With SevenNet-l3i5 (machine-learned potential), we obtain for an In-for-Zn substitution (InZn) (next to 4 Te) in Cd$_{2}$Zn$_{2}$STe$_{3}$ [Pm, monoclinic] (1 out of 8) a substitution energy of 0.14 eV.
With HSE06, we obtain for Y substituting for In in wolframite InTaO4 [P2/c] (1 in 4) (remark: doubtful: it includes the strain energy of another functional's geometry) a substitution energy of -5.53 eV.
Calculations on an Au-for-Zn substitution (AuZn) (site 2 of 3) in Ba$_{2}$Zn$_{4}$In$_{3}$Sn [P$\bar{4}$m2, tetragonal] (1 out of 16) with r2SCAN yield a substitution energy of -0.58 eV.
Calculations on a Ni-for-Pt substitution (NiPt) in a sheet of PtPdTe$_{3}$S (1 out of 4) with LDA yield a substitution energy of 0.41 eV.